* cubic Be4IrGa in F-43m, no. 216: MS2 (remark: doubtful: the gap is so narrow that the bands may be crossed or inverted) computed bandgap energy 0.08 eV
* monoclinic SnGe2As3 in Cm, no. 8: rVV10 computed bandgap energy 0.00 eV
* orthorhombic MgZnSnO4 in Imma, no. 74: HSE06 computed bandgap energy 3.93 eV
* tetragonal Ta2ZnAl in I4/mmm, no. 139: HSE06 computed bandgap energy 0.00 eV
* Ga4NSbPAs in I-4: MS-B86bl (remark: doubtful: the gap is so narrow that the bands may be crossed or inverted) computed bandgap energy 0.02 eV
* TaW2Ti2 in I4/mmm, on the lattice of TaW2Mo2: HSE06 computed bandgap energy 0.00 eV
* orthorhombic CsAu2F3 in Immm, no. 71, in the unit cell of CsAg2F3: r2SCAN computed bandgap energy 0.00 eV
* VMoN in Imma: HSE06 computed bandgap energy 0.00 eV
* rhombohedral Sb2Te3 in R-3m, no. 166: HSEsol computed bandgap energy 0.38 eV; vs observed: band gap 0.3 eV (300 K)
* rutile HfO2 in P4_2/mnm, no. 136, at 2.5 gigapascals: HSE06 computed bandgap energy 5.69 eV; vs observed: HfO2 (phase not stated) at ambient pressure: band gap 5.9 eV
* trigonal Ba2SH2 in P-3m1, no. 164, at 1.5 gigapascals: DD-r2SCANH computed bandgap energy 3.91 eV
* orthorhombic ordered Si0.375Ge0.625 in Pmm2, no. 25: OFR2 computed bandgap energy 0.48 eV
* hexagonal BN, +1.2% [11-20]/[0001] shear strain: GW (G₀W₀@r2SCAN) computed bandgap energy 6.05 eV; vs observed: unstrained BN (hexagonal (α-BN), P63/mmc): band gap 6.0 eV (approximate)
* monoclinic AlPS2Se2 in C2, no. 5: SCAN computed bandgap energy 2.12 eV
* trigonal SrGeTeO6 in P312, no. 149: rMGGAC computed bandgap energy 4.40 eV
* CdHg2Zn2S5 in Imm2: PBEsol computed bandgap energy 0.43 eV